| compound | space group | system | theory | electronic DOS in a window of about ±0.4 eV centered on the Fermi energy [states/eV per atom] |
|---|---|---|---|---|
| La4Ni3O8 | No. 139 | - | vdW-DF-C09 | 0.430 |
| Zr3IrRhAuZn3 | No. 143 | Li on the Zn site (Li_Zn), 1 out of 9 | DFT (PBEsol) | 0.606 |
| Ta3W3Mo | No. 160 | vanadium on the Mo site, 1 out of 4 | r2SCAN meta-GGA | 0.646 |
| ordered In2.5Al0.5NAs2 | No. 156 | - | HSE12s | 0.061 |